{"compound": "Cu(111) (clean surface)", "system": "bis(hexafluoroacetylacetonato)copper adsorbed on a full inhibitor layer of butanethiol (bound by BuSH → C4H9S* + ½ H2; 6.1 per nm²), less one molecule per cell,, 1.48 nm² cell", "method": "r²SCAN+rVV10", "remark": "the adsorbed precursor is ionized, so this holds only at about one per cell", "shortest distance from the molecule's Cu to an inhibitor's H [angstrom]": 2.71, "height of the precursor's Cu relative to the undisturbed layer's topmost non-H atom [angstrom]": 2.6, "total Bader charge of the adsorbed molecule [e]": -0.43}
{"compound": "hydroxylated SiO₂(101) in the α-cristobalite phase with 4.9 single (Q³) silanol sites per nm²", "system": "reaction O-H* + Hf(MeCp)2Me(OMe) → O-Hf(MeCp)2Me* + MeOH (Hf(MeCp)2Me(OMe) = methoxo(methyl)bis(methylcyclopentadienyl)hafnium), 1.63 nm² cell", "method": "rev-vdW-DF2//r²SCAN+rVV10", "remark": "r2SCAN+rVV10 missed its lab check on barriers", "Ea from the adsorbed state [eV]": 0.35, "transition-state level, with the zero of energy at the separated reactants [eV]": -0.65}
{"compound": "W(110) (clean surface)", "system": "reaction HfCp(OMe)3 → C8H13HfO3* + H* (by C-H scission; HfCp(OMe)3 = (cyclopentadienyl)trimethoxohafnium) at a full inhibitor layer of butanethiol (bound by BuSH → C4H9S* + ½ H2; 6.1 per nm²), less one molecule per cell,, 1.48 nm² cell, gas at 10 Pa", "method": "transition-state theory on r²SCAN+rVV10", "remark": "not checked against measurements; an unconfirmed saddle; the inhibitors move aside, over an unknown barrier; the reference layer relaxed to a lower form; with estimated vibrations", "Arrhenius activation energy for reaction from the adsorbed state (250 °C) [eV]": 1.69, "log10(ν / s⁻¹) of the reaction out of the adsorbed state at 250 °C": 7.1, "decadic logarithm of the rate coefficient in s⁻¹ for reaction out of the adsorbed state at 250 °C": -9.2, "log10(k_rev/s⁻¹) at 250 °C": 4.2, "log10 of the reaction probability per surface collision at 250 °C": -21.6}
{"compound": "amorphous HfO2 with 6.7 F per nm²", "system": "reaction Ru(tmm)(CO)3 → Ru(tmm)(CO)2* + CO (Ru(tmm)(CO)3 = tricarbonyl(trimethylenemethane)ruthenium) at a full inhibitor layer of aniline (bound by aniline → aniline*; 3.3 per nm²), 1.19 nm² cell, gas at 10 Pa", "method": "transition-state theory on optB88-vdW//r²SCAN+rVV10", "remark": "not checked against measurements; from a constrained structure, not a true saddle; one patch of a glass that a learned potential made; the slab has a lower form; with estimated vibrations", "Arrhenius activation energy for reaction from the adsorbed state (250 °C) [eV]": 2.48, "decadic logarithm of the rate coefficient in s⁻¹ for reaction out of the adsorbed state at 250 °C": -11.2, "log10(k_rev/s⁻¹) at 250 °C": 7.2, "log10 of the reaction probability per surface collision at 250 °C": -22.4}
{"compound": "clean TiN(100)", "system": "dicarbonyl(cyclopentadienyl)(ethyl)ruthenium adsorbed on a full inhibitor layer of bis(dimethylamino)dimethylsilane (bound by SiMe2(NMe2)2 → SiC4H12N* + C2H6N*; 1.1 per nm²), less one molecule per cell,, 1.78 nm² cell", "method": "rev-vdW-DF2//r²SCAN+rVV10", "remark": "not checked against measurements", "E_ads of the molecule (negative = bound) [eV]": -0.81}
{"compound": "bare Mo(110)", "system": "MoO2Cl2 adsorbed on a full inhibitor layer of iodoethane (bound by EtI → C2H5* + I*; 2.6 per nm²), less one molecule per cell,, 1.54 nm² cell, gas at 10 Pa", "method": "transition-state theory on rev-vdW-DF2//r²SCAN+rVV10", "remark": "not checked against measurements; its electronic state is in doubt; with estimated vibrations", "log10(equilibrium coverage) of the molecularly adsorbed species at 400 °C, as a fraction of sites and with reactions neglected": 0.0}
{"compound": "Si₀.₅Ge₀.₅(100)(2×1) at 1 ML H coverage (one H on each dimer atom)", "system": "reaction Ge-H* + Ru(EtCp)2 → Ge-Ru(EtCp)* + EtCpH (Ru(EtCp)2 = bis(ethylcyclopentadienyl)ruthenium), 1.22 nm² cell", "method": "r²SCAN+rVV10", "remark": "one random arrangement of the alloy", "dTS(H–C) of the bond formed in the reaction [angstrom]": 1.14, "dTS(Ru–Ge) of the bond formed in the reaction [angstrom]": 3.95, "Ge–H separation at the saddle point for the bond that breaks [angstrom]": 2.99, "smallest of the 5 scissile ruthenium–carbon bond distances at the transition state [angstrom]": 2.19, "longest ruthenium–carbon distance in the transition state among the 5 such bonds broken in the reaction [angstrom]": 2.33, "lower bound on the magnitude of the imaginary vibrational frequency at the transition state [cm^-1]": 317}
{"compound": "amorphous Si₃N₄ surface with 4.3 NH₂ nm⁻² and 4.3 NH nm⁻²", "system": "tricarbonyl(trimethylenemethane)ruthenium adsorbed on a full inhibitor layer of phenol (bound by phenol → C6H5O* + H*; 1.7 per nm²), 1.16 nm² cell, gas at 10 Pa", "method": "transition-state theory on r²SCAN+rVV10", "remark": "not checked against measurements; one patch of a glass that a learned potential made; the slab has a lower form; with estimated vibrations", "log10(equilibrium coverage) of the molecularly adsorbed species at 250 °C, as a fraction of sites and with reactions neglected": -7.1}
{"compound": "clean TiN(100) slab versus an a-Si₃N₄ slab with mixed termination (4.3 NH₂ + 4.3 NH per nm²)", "system": "initial uptake of tris(acetylacetonato)rhodium with no inhibitor, precursor at 10 Pa", "method": "transition-state theory on r²SCAN+rVV10 (no better than guessing on published processes)", "remark": "this method missed its lab check on sticking probabilities; first steps on ideal surfaces, not a film's selectivity; one patch of a glass that a learned potential made; the slab has a lower form; this approach missed its lab check on selectivity; uptake on Si3N4 may be too low; uptake on TiN(100) may be too high", "orders of magnitude in uptake-rate ratio, TiN(100) over Si₃N₄, at 150 °C": 15.3, "orders of magnitude in uptake-rate ratio, TiN(100) over Si₃N₄, at 250 °C": 13.4, "orders of magnitude in uptake-rate ratio, TiN(100) over Si₃N₄, at 350 °C": 12.3}
{"compound": "Ru(0001) (clean surface)", "system": "reaction Co(iPr-amd)2 → Co(iPr-amd)* + iPr-amd* (Co(iPr-amd)2 = bis(N,N'-diisopropylacetamidinato)cobalt), 1.57 nm² cell", "method": "r²SCAN+rVV10", "remark": "this method missed its lab check on barriers; a higher saddle may lie on the way; crowded by its periodic images; the adsorbed molecule has a nearly broken bond", "Ea from the adsorbed state [eV]": 0.50}
{"compound": "amorphous Al₂O₃ film surface with an areal OH density of 7.2/nm²", "system": "reaction Ru(cymene)(chd) → Ru(cymene)* + chd (Ru(cymene)(chd) = (1,3-cyclohexadiene)(p-cymene)ruthenium), 1.11 nm² cell, gas at 10 Pa", "method": "transition-state theory on rev-vdW-DF2//r²SCAN+rVV10", "remark": "this method missed its lab check on sticking probabilities; a lower path may exist; crowded by its periodic images; includes a surface proton's move; one patch of a glass that a learned potential made; other bonds change too; the adsorbed product is no minimum; the products lie above the transition state; the saddle may be that of another motion; the slab has a lower form", "log10 of the net rate per site in s⁻¹ at 150 °C, ignoring competing reactions": -27.7, "log10 of the net rate per site in s⁻¹ at 250 °C, ignoring competing reactions": -21.8, "log10 of the net rate per site in s⁻¹ at 350 °C, ignoring competing reactions": -17.8, "log10 of the net rate per site in s⁻¹ at 450 °C, ignoring competing reactions": -14.9}
{"compound": "bare TiC(100)", "system": "reaction Hf(NEtMe)4 → C12H31HfN4* + H* (by C-H scission; Hf(NEtMe)4 = tetrakis(ethylmethylamido)hafnium), 1.21 nm² cell, gas at 10 Pa", "method": "transition-state theory on optB88-vdW//r²SCAN+rVV10", "remark": "r2SCAN+rVV10 missed its lab check on sticking probabilities; crowded by its periodic images; the product can fall back, so it assumes a further step that takes 1 s", "log10 of the net rate per site in s⁻¹ at 150 °C, ignoring competing reactions": -2.3, "log10 of the net rate per site in s⁻¹ at 250 °C, ignoring competing reactions": -1.5, "log10 of the net rate per site in s⁻¹ at 350 °C, ignoring competing reactions": -3.1, "log10 of the net rate per site in s⁻¹ at 450 °C, ignoring competing reactions": -5.3}
{"compound": "bare Rh(111)", "system": "MoO2Cl2 adsorbed on a full inhibitor layer of (dimethylamino)trimethylsilane (bound by SiMe3(NMe2) → SiC5H14N* + ½ H2; 2.0 per nm²), 0.99 nm² cell", "method": "transition-state theory on optB88-vdW//r²SCAN+rVV10", "remark": "not checked against measurements; its electronic state is in doubt; r2SCAN+rVV10's magnetism here may be an artefact; with estimated vibrations", "Arrhenius parameter Ea of molecular desorption at 400 °C [eV]": 1.60, "log10(k_des/s⁻¹) for molecular desorption at 250 °C": 1.6, "log10(k_des/s⁻¹) for molecular desorption at 400 °C": 5.1, "log10(k_des/s⁻¹) for molecular desorption at 550 °C": 7.3}
{"compound": "Pt(111) (clean surface)", "system": "reaction Hf(OiPr)4 → C12H27HfO4* + H* (by C-H scission; Hf(OiPr)4 = tetraisopropoxohafnium), 1.67 nm² cell", "method": "RPBE//r²SCAN+rVV10", "remark": "r2SCAN+rVV10 missed its lab check on barriers; its electronic state is in doubt", "Ea from the adsorbed state [eV]": 0.13, "transition-state level, with the zero of energy at the separated reactants [eV]": 1.26}
{"compound": "pristine cubic TaN(100), distorted", "system": "reaction HfCp(NMe2)3 → C11H22HfN3* + H* (by C-H scission, on the surface's metal atoms; HfCp(NMe2)3 = (cyclopentadienyl)tris(dimethylamido)hafnium), 1.54 nm² cell", "method": "RPBE//r²SCAN+rVV10", "remark": "r2SCAN+rVV10 missed its lab check on barriers; a structure isn't fully relaxed; includes a rearrangement of the surface; its electronic state is in doubt; the ideal slab's distortion is peculiar to this cell", "Ea from the adsorbed state [eV]": 1.21}
{"compound": "Si(110), with one H on each top Si atom versus amorphous SiO2 with 4.1 OH per nm²", "system": "initial uptake of (cyclopentadienyl)tris(dimethylamido)hafnium with no inhibitor, precursor at 10 Pa", "method": "transition-state theory on optB88-vdW//r²SCAN+rVV10 (no better than guessing on published processes)", "remark": "r2SCAN+rVV10 missed its lab check on sticking probabilities; first steps on ideal surfaces, not a film's selectivity; one patch of a glass that a learned potential made; the slab has a lower form; this approach missed its lab check on selectivity; uptake on H-terminated Si(110) may be too high", "log10 rate ratio of uptake, H-terminated Si(110) versus SiO₂, at 150 °C": -6.5, "log10 rate ratio of uptake, H-terminated Si(110) versus SiO₂, at 250 °C": -6.6, "log10 rate ratio of uptake, H-terminated Si(110) versus SiO₂, at 350 °C": -6.5}
{"compound": "Cu2O(100) with 5.6 bridging OH per nm² (a model of copper's native oxide), carrying the product of O-H* + RuCpEt(CO)2 → O-RuEt(CO)2* + CpH", "system": "reaction RuEt(CO)2* + H2 → RuH(CO)2* + C2H6, 1.43 nm² cell, gas at 10 Pa", "method": "transition-state theory on r²SCAN+rVV10", "remark": "not checked against measurements; a higher saddle may lie on the way; the path was followed in a higher electronic state; the precursor's own reaction is doubtful", "Arrhenius activation energy for reaction from the adsorbed state (250 °C) [eV]": 1.07, "log10(ν / s⁻¹) of the reaction out of the adsorbed state at 250 °C": 10.4, "decadic logarithm of the rate coefficient in s⁻¹ for reaction out of the adsorbed state at 250 °C": 0.0, "log10 of the reaction probability per surface collision at 250 °C": -12.7}
{"compound": "Co(0001) (clean surface)", "system": "reaction C2H5O* + H2O → EtOH + OH* at a full inhibitor layer of ethanol (bound by EtOH → C2H5O* + ½ H2; 5.4 per nm²), 1.47 nm² cell", "method": "r²SCAN+rVV10", "remark": "this method missed its lab check on layers' densities and losses; includes a rearrangement of the surface; the top comes before the co-reactant splits", "Ea from the adsorbed state [eV]": 0.22}
{"compound": "amorphous RuO₂ film on Ru(0001) bearing 3.8 OH/nm² (model of the native oxide on Ru)", "system": "reaction hexyne → C6H9* + H* (by C-H scission; hexyne = 3-hexyne), 1.57 nm² cell, gas at 10 Pa", "method": "transition-state theory on optB88-vdW//r²SCAN+rVV10", "remark": "r2SCAN+rVV10 missed its lab check on sticking probabilities; its electronic state is in doubt; one patch of a glass that a learned potential made; the product can fall back, so it assumes a further step that takes 1 s; with estimated vibrations", "log10 of the net rate per site in s⁻¹ at 150 °C, ignoring competing reactions": -7.1, "log10 of the net rate per site in s⁻¹ at 250 °C, ignoring competing reactions": -8.7, "log10 of the net rate per site in s⁻¹ at 350 °C, ignoring competing reactions": -9.8, "log10 of the net rate per site in s⁻¹ at 450 °C, ignoring competing reactions": -10.6}
{"compound": "wurtzite-phase ZnO(0001) hydroxylated to a coverage of 5.6 bridge-bonded OH per nm²", "system": "reaction [C6H5N]H* + MoCl5 → [C6H5N]MoCl4* + HCl at a full inhibitor layer of aniline (bound by aniline + OH* → C6H6N* + H2O; 4.9 per nm²), 1.44 nm² cell, gas at 10 Pa", "method": "transition-state theory on HSE06-D3(BJ)//r²SCAN+rVV10", "remark": "not checked against measurements; from a constrained structure, not a true saddle; the adsorbed precursor is ionized, so this holds only at about one per cell; the polar slab has an unscreened field; with estimated vibrations", "Arrhenius activation energy for reaction from the adsorbed state (400 °C) [eV]": 4.12, "decadic logarithm of the rate coefficient in s⁻¹ for reaction out of the adsorbed state at 400 °C": -18.8}
{"compound": "OH-covered wurtzite CoO(0001) (5.7 bridging OH/nm²) as a model for the native oxide on Co", "system": "reaction Hf(NO3)4 → Hf(NO3)3* + NO3*, 1.40 nm² cell, gas at 10 Pa", "method": "transition-state theory on r²SCAN+rVV10", "remark": "this method missed its lab check on sticking probabilities; a lower path may exist; includes a rearrangement of the surface; the adsorbed molecule has a nearly broken bond; the product can fall back, so it assumes a further step that takes 1 s", "log10 of the net rate per site in s⁻¹ at 150 °C, ignoring competing reactions": 2.3, "log10 of the net rate per site in s⁻¹ at 250 °C, ignoring competing reactions": 3.4, "log10 of the net rate per site in s⁻¹ at 350 °C, ignoring competing reactions": 3.0, "log10 of the net rate per site in s⁻¹ at 450 °C, ignoring competing reactions": 2.6}
{"compound": "hydroxylated monoclinic ZrO2(-111), with 4.5 bridging OH per nm²", "system": "reaction O-H* + MoO2(acac)2 → O-MoO2(acac)* + Hacac (MoO2(acac)2 = bis(acetylacetonato)dioxomolybdenum), 1.33 nm² cell, gas at 10 Pa", "method": "transition-state theory on optB88-vdW//r²SCAN+rVV10", "remark": "r2SCAN+rVV10 missed its lab check on sticking probabilities; includes a rearrangement of the surface; with estimated vibrations", "log10 of the net rate per site in s⁻¹ at 150 °C, ignoring competing reactions": 4.0, "log10 of the net rate per site in s⁻¹ at 250 °C, ignoring competing reactions": 4.1, "log10 of the net rate per site in s⁻¹ at 350 °C, ignoring competing reactions": 4.1, "log10 of the net rate per site in s⁻¹ at 450 °C, ignoring competing reactions": 4.0}
{"compound": "Si(100)-(2×1):H with one H per dimer atom", "system": "reaction MoO2(acac)2 → MoC10H14O5* + O* (MoO2(acac)2 = bis(acetylacetonato)dioxomolybdenum), 2.36 nm² cell, gas at 10 Pa", "method": "transition-state theory on rev-vdW-DF2//r²SCAN+rVV10", "remark": "this method missed its lab check on sticking probabilities; other bonds change too", "log10(k_rev/s⁻¹) at 250 °C": 1.3}
{"compound": "amorphous WO₃ with 4.1 OH·nm⁻² representing the native oxide on tungsten, following the surface reaction O-H* + MoOF₄ → O-MoOF₃* + HF", "system": "reaction MoOF3* + H2 → MoHOF2* + HF, 1.46 nm² cell, gas at 10 Pa", "method": "transition-state theory on rev-vdW-DF2//r²SCAN+rVV10", "remark": "not checked against measurements; one patch of a glass that a learned potential made; the precursor's own reaction is doubtful", "log10 of the net rate per site in s⁻¹ at 150 °C, ignoring competing reactions": -13.7, "log10 of the net rate per site in s⁻¹ at 250 °C, ignoring competing reactions": -10.1, "log10 of the net rate per site in s⁻¹ at 350 °C, ignoring competing reactions": -7.8, "log10 of the net rate per site in s⁻¹ at 450 °C, ignoring competing reactions": -6.2}